| compound | symmetry | case | functional | remark | result |
|---|---|---|---|---|---|
| ordered Hf₀.₅Zr₀.₅O₂ | Pc | Y-Y pair (Y_Zr–Y_Hf), polar orthorhombic phase, Hf and Zr in alternate (001) planes, charge -1, spin 1/2, about C1 symmetry, nucleus: Zr with 7 O at 1.98 to 2.26 Å, 3.09 Å from the atom with the most spin | HSE | this charge is never the stable one; the isotropic part is numerically unsure by about 3 MHz; the isotropic part lacks core polarization | A(⁹¹Zr) principal value (smallest in magnitude) 2.28 MHz; A(⁹¹Zr) principal value (middle in magnitude) 2.91 MHz; ⁹¹Zr hyperfine interaction tensor eigenvalue of greatest magnitude 3.10 MHz |
| Sn-for-Zr substitution in amorphous Cu₅₀Zr₅₀ | - | mean over sites | r²SCAN | not checked against measurements; a learned potential made the glass; only 1 site gave a value | substitution energy relative to bulk Sn and bulk Zr -0.59 eV |
| P substituting for Sc at the coincidence interface of Al3Sc(111) with Ta-terminated WC-type TaN(0001) | - | one solute atom per 0.87 nm², matched at 1:4 surface cells, rotated by 0°, TaN strained by -1.6% and -1.6% | r²SCAN | this method missed its lab check; an idealized interface, with no sites tried inside the TaN; the host has moments that may be an artifact; the conductor would break within itself first | solute-induced change in the work of separation per solute atom in the Rice-Wang model, solute on the TaN side after fracture (negative = embrittling) -1.63 eV; solute-induced change in the work of separation per unit area, with the solute left on the TaN fracture surface -0.30 J m⁻² |
| single Hf atom adsorbed on Mo(211) | - | - | transition-state theory on r2SCAN+rVV10 | this method missed its lab check on barriers; the program warned about an electronic state; the slab's magnetism may be an artefact; the prefactor is assumed, and may be tenfold off | Γ_ex per path for adatom exchange with a surface atom at 25 °C 5.6e-15 s⁻¹; Γ_ex per path for adatom exchange with a surface atom at 100 °C 1.2e-09 s⁻¹; Γ_ex per path for adatom exchange with a surface atom at 250 °C 0.0014 s⁻¹; Γ_ex per path for adatom exchange with a surface atom at 400 °C 3.2 s⁻¹ |
| 4H-SiC | - | Au substituting for Si, 4H polytype, charge -2, spin 1/2, on the hexagonal site of Si, about Cs symmetry, nucleus: Au with 4 C at 2.14 to 2.17 Å, part of the defect and with the most spin | r2SCAN on HSE06 geometries | - | integrated spin magnetization in the atom's Voronoi volume 0.239 electrons |
| elementary reaction Ta(NH₂)I₄* + H* → Ta(NH₂)I₃* + HI* on ε-TaN(10-11) with N termination | - | - | harmonic transition-state theory on RPBE//rev-vdW-DF2 | the barrier may be far too high, as the path may not begin at the reactant's lowest pose; no saddle, and the path may rise further | log10(k_f/s⁻¹) at 200 °C, per site at unit coverages -9.6; log10(k_f/s⁻¹) at 300 °C, per site at unit coverages -5.7; log10(k_f/s⁻¹) at 400 °C, per site at unit coverages -2.9; log10 of the site-normalized backward rate constant in s⁻¹ at unit coverages, 300 °C 4.8 |
| hafnon (HfSiO₄) | - | Ti-F pair (Ti_Hf–F_O), charge 0, spin 1/2, about Cs symmetry, nucleus: Hf with 8 O at 2.11 to 2.27 Å, 3.57 Å from the atom with the most spin | HSE | hardly checked against measurements for such a metal; the isotropic part lacks core polarization | ¹⁷⁷Hf HFC principal value A_ii (lowest in magnitude) 8.42 MHz; intermediate-magnitude principal value of the ¹⁷⁷Hf hyperfine tensor 8.56 MHz; principal component of A(¹⁷⁷Hf) with the largest absolute value 9.81 MHz |
| α-cristobalite SiO2(101) with 4.9 single silanols per nm² | - | surface O atom (bonded to Si, and to Hf of the adsorbate; 0.3 Å below the adsorbate-free surface's top heavy atom) beside the adsorbed product of the step O-Hf(NEtMe)3* + AcOH → O-Hf(NEtMe)2(OAc)* + HNEtMe (earlier: Hf(NEtMe)4 binds at O-H and loses NEtMe as HNEtMe), coverage 0.61 per nm² | r2SCAN ΔSCF on r2SCAN+rVV10 geometries | its lab check passed, but had no case like this; the product may have lower forms | binding energy E_b of the oxygen 1s level with respect to the vacuum level of the surface without adsorbates (calibrated to one measured line) 536.30 eV; O 1s CLS relative to the substrate component -1.67 eV; initial-state contribution to the substrate-referenced oxygen 1s binding-energy shift -1.02 eV; O 1s XPS shift due to final-state effects, measured from the substrate's own peak -0.65 eV |
| CH3 adsorbed on Rh(211) precovered with 1.7 (Cp) per nm² | - | 1.78 nm² cell | r2SCAN+rVV10//rev-vdW-DF2 | the same calculation in rev-vdW-DF2 missed its lab check on clean surfaces; the search may have missed a lower arrangement of the layer; the slab's lower magnetic state isn't used; the clean surface's cell may differ in width | change in adsorption energy relative to the clean surface (positive = weaker binding) 0.04 eV |
| Al₃Ta | I4/mmm | D022 structure, in hydrostatic tension | r²SCAN | - | d_min(Ta–Al) at peak stress (neighbor pairs of the unstrained lattice) 3.12 Å; d_max(Ta–Al) at peak stress over pairs that are neighbors at zero strain 3.33 Å; shortest Al–Al bond length at peak stress among bonds present in the unstrained crystal 3.12 Å; length of the longest original Al–Al bond at the stress maximum 3.33 Å |
| 2H-AlN | - | Hf-C pair (Hf_Al–C_N), charge 0, C3v symmetry | HSE06 at r2SCAN's lattice | - | average distance between the defect C atom and 3 neighboring Al atoms 1.914 Å |
| a-InGaZnO (In:Ga:Zn = 2:3:1) | - | O atom (bonded to 1 In and 2 Ga; 2.80 Å from the defect) at an O vacancy holding one H (charge +1; as H on metal; the missing O was bonded to 2 Ga and 1 Zn; nearest metals Ga at 1.7 Å, Zn at 2.2 Å, Ga at 2.2 Å, Zn at 2.8 Å and Ga at 3.2 Å) | r²SCAN | such values missed their lab check; a learned potential made the glass; includes a lasting rearrangement of the glass; the sign means little, as η is near 1 | nuclear quadrupole coupling constant C_Q of ¹⁷O -4.11 MHz; EFG asymmetry parameter η 0.90 |
| amorphous-phase Nb₂O₅ | - | one N2 molecule, at one cell's lowest site, centred 2.77 Å from the nearest atom of the undisturbed glass, closest contact N to Nb 2.60 Å, at rest | r2SCAN+rVV10 | a learned potential made the glass | molecular Bader charge 0.00 e; molecular bond length 1.110 Å; maximum displacement d_max of any glass atom 0.14 Å; glass deformation energy E_def 0.08 eV |
| substitutional Nb at a site 4.5 Å below the Ti(0001) surface | - | - | rev-vdW-DF2 | this method missed its lab check on pure metals; magnetic, but relaxed without spin | reaction energy ΔE for host + Nb(s) → Nb-substituted host + Ti(s) 0.33 eV |
| magnesium on the gallium site near the interface of a-HfO₂ on a-InGa₃Zn₂O₈ | - | 0.5 Å into the amorphous InGa3Zn2O8 from interface 2, at a site bonded to 4 O | HSE | one site in one model; involves a charge at which the stack's own anions bond to each other; this method missed its lab check; includes rebonding | total mass-weighted displacement, +1/-1 14.7 amu^½ Å |
| Cu | Fm-3m | Co_Cu-N_i pair, 108-site supercell, 4.03 Å apart, sharing 1 host neighbour, N beside 6 Cu | r²SCAN | - | nearest N–Cu separation 1.91 Å |
| clean gold (111) surface | - | ordered monolayer of the carboxylic acid C13H23F3O2 (R-COOH → RCOO* + ½ H2, R = 12,12,12-trifluorododecyl), 4.58 molecules per nm², 1 per cell | BEEF-vdW on rev-vdW-DF2 geometries | not checked against measurements; without the herringbone reconstruction | energy change per molecule on reaction of the gas with the uncoated surface (negative if energy is released) -0.32 eV; WF of the uncoated surface 5.34 eV |
| wurtzite GaN | - | Sc-Be pair (Sc_Ga–Be_Ga), net spin 1 μB at charge 0 and 0 μB at charge -1 | r²SCAN | one charge would lose its carrier to a band; such barriers missed their lab check, and real ones can be far lower | ΔE_b for electron capture, q = 0 (classical, from potential energy curves along the configuration coordinate) 1.01 eV |
| amorphous indium-gallium oxide (1:5 In:Ga) | - | Ga atom (bonded to 4 O; 3.55 Å from the defect) at an O vacancy (charge +2; the missing O was bonded to 3 Ga; nearest metals Ga at 2.2 Å, Ga at 2.6 Å, Ga at 2.9 Å, Ga at 3.1 Å and Ga at 3.1 Å) | HSE06 on r2SCAN geometries | such values missed their lab check; a learned potential made the glass | C_Q (e²qQ/h) of ⁷¹Ga -23.2 MHz |
| diamond-cubic Ge | Fd-3m | Pd on Ge's site, in its lowest form at each charge | r²SCAN | the spin is unsure | relaxation volume for q = -1, E_F at the VBM -0.1 Å3; relaxation volume at charge -1, Fermi level at the bottom of the conduction band -7.6 Å3; minimum dE_f/dε over defect orientations for biaxial tensile strain in the (001) plane, q = -1, E_F at the VBM -100 meV/%; upper bound over defect orientations of the formation energy change per unit tensile biaxial strain in the (001) plane, charge -1, Fermi level at VBM 51 meV/%; strain derivative of the defect formation energy for uniaxial stress along [110] (tensile strain positive), charge state -1, E_F at the VBM, minimum over defect orientations -95 meV/%; max. dE_f/dε over orientations (uniaxial stress ∥ [110], tensile ε > 0, q = -1, E_F = E_VBM) 25 meV/% |
| MgAl2O4 spinel | Fd-3m | Ca on Al's site | r2SCAN with HSE06 band edges | a further charge may be stable; this method missed its lab check | highest stable charge state 0.00 e; lowest stable charge state -1 e |
| amorphous indium-gallium oxide (2:1 In:Ga) | - | O atom (bonded to 3 In; 2.78 Å from the defect) at an O vacancy (charge 0; the missing O was bonded to 3 In; nearest metals In at 1.6 Å, In at 1.9 Å, In at 2.3 Å, In at 3.3 Å and In at 3.5 Å) | r²SCAN | not checked against measurements; a learned potential made the glass; with the core hole its sign may differ | initial-state O 1s core-level shift (CLS) from the mean O binding energy in the defect-free film -0.08 eV; O 1s binding energy shift without final-state effects, relative to the same atom in the absence of the defect -0.01 eV |
| loss of one H atom from adsorbed N₂H₄ to the Ir(111) surface, leaving NH₂NH* and H*, at a chlorine precoverage of 7.8 atoms per nm² | - | 1.03 nm² cell | harmonic transition-state theory on optB88-vdW//rev-vdW-DF2 | the same calculation in rev-vdW-DF2 missed its lab check on clean surfaces' barriers; the layer rearranges into a higher form than its reference, and a lower one may exist; the barrier may be too high, as the path starts above the reactants' lowest state; the search may have missed a lower arrangement of the layer | decadic logarithm of the forward rate coefficient in s⁻¹ at 200 °C -2.6; decadic logarithm of the forward rate coefficient in s⁻¹ at 300 °C 0.2; decadic logarithm of the forward rate coefficient in s⁻¹ at 400 °C 2.2 |
| a shorted capacitor of polar (Pca21) HfO2 (001) between W(110) electrodes | - | 8 cation planes thick, bcc W strained to fit the film, abrupt single-domain model, polarization counted from cubic fluorite, with 1 O added for each outermost cation at its top interface, polarized toward the top interface | PBEsol on r2SCAN+rVV10 geometries | not checked against measurements; includes any change in the interface's reconstruction | O insertion energy at the stoichiometric interface (μ_O from O₂ at 0 K, no correction applied) -3.86 eV per O added |